Calculated properties

Compound & Symmetry & System & Functional & Remark & Result \\
\hline
GaAs doped to 10^18.1 cm⁻³ with zinc and grown at 600 °C with the anion chemical potential a fraction 0.5 of the way from the anion-poor to the anion-rich limit & - & - & our DFT code (r2SCAN) & an upper limit & decimal logarithm of the compensation charge density in cm⁻³ 12 \\
PbTi2SnO6 & P-1 & (001) surface & r2SCAN+rVV10 & - & ionization potential (IP) 5.5 eV \\
Ag1 La2 Sc1 & Fm$\bar{3}$m, #225 & - & GGA-PBE & - & ΔE$_f$ 0.0 eV/atom \\
Cu1 La1 Pb1 & P6$_3$/mmc, #194 & - & r2SCAN+rVV10 & - & ρ 8.91 g/cm3; E$_{compound}$ − E$_{competing}$ phases 30 meV per atom; atomisation energy per atom 4.34 eV/atom; electronic DOS g(E$_F$) 0.16 per eV per atom \\
As1 Rh1 Zr1 & Pnma, #62 & - & r²SCAN & - & ρ 9.02 g/cm3; E$_{compound}$ − E$_{competing}$ phases -123 meV per atom; atomisation energy per atom 5.82 eV/atom; electronic DOS g(E$_F$) 0.07 per eV per atom \\
K2 O2 Zn1 & Ibam, #72 & - & DD-r2SCANH with spin-orbit coupling & - & computed E$_g$ 5.4 eV \\
In1 O3 Sc1 & Ibca, #73 & - & HSE06 & - & computed E$_g$ (direct) 4.01 eV \\
P2 Pd1 & C2/c, #15 & (100) slab & r²SCAN & - & WF 5.2 eV \\
C4 Cu1 Ti4 W1 & P$\bar{6}$m2, #187 & - & r²SCAN & - & mean atomic volume 11 Å³ per atom \\
B15 Os10 Ru2 & Cmcm, #63 & - & r²SCAN & - & ρ 14.16 g/cm3; E$_{compound}$ − E$_{competing}$ phases -1 meV per atom; atomisation energy per atom 7.20 eV/atom; electronic DOS g(E$_F$) 0.19 per eV per atom \\
Bi2 Cl2 O4 Th1 & I4/mmm, #139 & - & r2SCAN+D4 & - & computed E$_g$ 2.7 eV \\
epsilon-TiH2 & I4/mmm & (112) surface & r2SCAN+rVV10 & - & WF 3.3 eV \\
Cl6 Cs2 Li1 Tb1 & Fm$\bar{3}$m, #225 & - & HSE06 & 4f levels left out & computed E$_g$ 6.4 eV \\
0.5-micron-thick In$_4$AsP$_3$ with 1E15/cm³ doping & - & - & VASP (PBE) & - & BV 15.9 V; base-10 logarithm of the tunnel current density at breakdown 4.92 A/cm²; electron ionization threshold energy 2.70 eV; drift velocity of electrons at the breakdown electric field 0.576 10⁷ cm/s \\
In2 K1 La5 N2 & Pmma, #51 & - & GGA-PBE & - & mean atomic volume 28 Å³ per atom \\
Si: the Si(001) surface with 1 B, 2 Cl and 3 Si added, structure 1754ae & - & - & our DFT code (PBEsol) & - & total energy change from the initial state -0.39 eV \\